Sc2ZrCl4 (space group P21/m), anion: Cl | r²SCAN | energy of hydrolysis to HCl: -2.85 eV per H₂O
GaRuCl₇ (space group No. 2), anion: Cl | r²SCAN+rVV10 | energy of hydrolysis to HCl: -0.11 eV per H₂O